{"compound": "Ga3InAg4Sr2", "space_group": "P-4m2", "method": "r2SCAN meta-GGA", "R(450 nm) [%]": 65, "R(550 nm) [%]": 74, "R(633 nm) [%]": 74, "R(650 nm) [%]": 75}